Within r²SCAN+rVV10, WOCl4 adsorbate on the clean (111) surface of iridium (coverage 0.98 per nm², intact) (remark: partly dissociated, with a bond stretched by over 18%; at best metastable, as a reacted form is lower in r2SCAN+rVV10) is found to have a shortest W_ads–Ir_surf bond distance of 2.50 Å, a shortest Cl_ads–Ir_surf bond distance of 2.38 Å, a shortest O_ads–Ir_surf bond distance of 2.08 Å, a largest change in tungsten-chlorine bond length on adsorption of 0.494 Å and a largest change in tungsten-oxygen bond length on adsorption of 0.095 Å.